First-principles data

r2SCAN on HSE06 geometries predicts that the Al_{Zn}–Ag_{Zn} pair in B4 OZn (charge +1, spin 1/2, about C1 symmetry, nucleus: Zn with 4 O at 1.95 to 2.03 Å, 3.35 Å from the atom with the most spin) has a CQ(⁶⁷Zn) of 7.46 MHz and an atomic spin population (Voronoi partitioning) of 0.008 electrons.